First-principles data

bare Ru(0001), reaction Ru(tmm)(CO)3 → C7H5O3Ru* + H* (by C-H scission; Ru(tmm)(CO)3 = tricarbonyl(trimethylenemethane)ruthenium) at a full inhibitor layer of acetone (bound by acetone → C3H5O* + ½ H2; 4.4 per nm²), less one molecule per cell,, 1.57 nm² cell
functional: r²SCAN+rVV10
remark: an unconfirmed saddle; the inhibitors move aside, over an unknown barrier
reacting C-H distance at the transition state: 1.55 Å
reacting H-Ru distance at the transition state: 1.65 Å
reacting C-Ru distance at the transition state: 2.07 Å